formula  symmetry  theory  theoretical band gap [eV]
GeO8SiSn2  Immm, no. 71  LDA  1.26